* W2CoPt2Ni [P4mm, #99]: r2SCAN meta-GGA volume 13.9 Å³ per atom